Calculated properties

Compound & Space group & System & measured & Method & Result \\
\hline
Li2RhGa & F-43m & - & - & DFT-r2SCAN & density 5.91 g/cm³; energy above competing phases -45 meV/atom; cohesive energy 3.35 eV/atom; states at Fermi level 0.31 per eV per atom \\
MgMo$_2$O$_4$ & Fd$\bar{3}$m & - & - & r2SCAN+U & density 5.49 g/cm³; energy above competing phases -4 meV/atom \\
CoNi & Fd$\bar{3}$m & - & - & DFT-r2SCAN & density 9.21 g/cm³; energy above competing phases 43 meV/atom; cohesive energy 4.67 eV/atom; states at Fermi level 0.98 per eV per atom \\
K$_2$Se$_3$Sn & P2$_1$/c & - & K2Se3Sn (triclinic, P-1): density 3.53 g/cm³ (single crystal, calculated from X-ray cell) & r2SCAN+rVV10 & density 3.57 g/cm³; energy above competing phases 11 meV/atom; cohesive energy 3.28 eV/atom \\
KSe$_3$Tl & P2$_1$/c & - & - & DFT-r2SCAN & density 4.85 g/cm³; energy above competing phases 44 meV/atom; cohesive energy 2.70 eV/atom \\
La12Co6Tl & Im-3 & - & - & DFT-r2SCAN & density 6.97 g/cm³; energy above competing phases 54 meV/atom; cohesive energy 4.16 eV/atom; states at Fermi level 0.83 per eV per atom \\
Tc2Co3Al & Cmmm & no spin & - & DFT-r2SCAN & density 9.22 g/cm³; cohesive energy 5.02 eV/atom; states at Fermi level 0.893 per eV per atom \\
CuMn$_2$O$_9$Sr$_4$ & P1 & - & - & r2SCAN+U+rVV10 & density 5.40 g/cm³; energy above competing phases -8 meV/atom \\